Computed values

When NaAlSe2 [I-42d] is calculated with r²SCAN, the average electron effective mass is 0.25 m_e.